DFT results

Within r2SCAN-D4//rev-vdW-DF2, the sublimation In2(C12H26N2O2)2(Me)2(s) → In2(C12H26N2O2)2(Me)2(g) (C12H26N2O2 has SMILES CN(C)CCN(CC(C)(C)[O-])CC(C)(C)[O-]) (molecular crystal, sp. gr. P21/c, Z(primitive) = 2, assumed isotypic with the Al analogue) (remark: the same calculation in rev-vdW-DF2 missed its lab check on differences between like compounds) is found to have a magnitude of the static lattice energy (vibrations neglected) of 159.3 kJ mol⁻¹, a ΔH_sub(298 K) estimated as ΔE_static − 2RT of 154.3 kJ mol⁻¹ and a dispersion component (D4) of the static energy of sublimation of 109.9 kJ mol⁻¹.
solid Sc(C12H19N2)3 (C12H19N2 has SMILES CC(C)N=C(C#CC1CC1)[N-]C(C)C) (molecular crystal, P-1, Z = 2 per primitive cell, hypothetical packing taken from the Ho analogue, ordered model of a disordered structure) was studied in rev-vdW-DF2 (remark: this method missed its lab check on differences between like compounds; this functional's sublimation energies depend on the pseudopotentials), where its magnitude of the static lattice energy (vibrations neglected) equals 197.5 kJ mol⁻¹, its ΔH_sub(298 K) estimated as ΔE_static − 2RT equals 192.6 kJ mol⁻¹, its negative of the intermolecular contribution to the lattice energy (−U_inter) equals 222.8 kJ mol⁻¹ and its conformational energy change from the in-crystal to the relaxed gas-phase geometry equals -25.3 kJ mol⁻¹.
Within r2SCAN-D4//rev-vdW-DF2, the sublimation 1/4 Zn4(C5H9O2)4(Et)4(s) → ZnC7H14O2(g) (C5H9O2 has SMILES [O-]CC1CCCO1) (molecular solid, I41/a, 2 f.u. per primitive cell) (remark: the same calculation in rev-vdW-DF2 missed its lab check on differences between like compounds) is found to have a magnitude of the static lattice energy (vibrations neglected) of 141.1 kJ mol⁻¹ and a solid-to-gas enthalpy change at 298 K of 138.1 kJ mol⁻¹.
Within rev-vdW-DF2, the sublimation In2(hmds)4Cl2(s) → In2(hmds)4Cl2(g) (molecular solid, P-1, 2 f.u. per primitive cell) (remark: this method missed its lab check on differences between like compounds; this functional's sublimation energies depend on the pseudopotentials) is found to have a magnitude of the static lattice energy (vibrations neglected) of 187.4 kJ mol⁻¹, a ΔH_sub(298 K) estimated as ΔE_static − 2RT of 182.4 kJ mol⁻¹, a negative of the intermolecular contribution to the lattice energy (−U_inter) of 205.5 kJ mol⁻¹ and a conformational energy change from the in-crystal to the relaxed gas-phase geometry of -18.1 kJ mol⁻¹.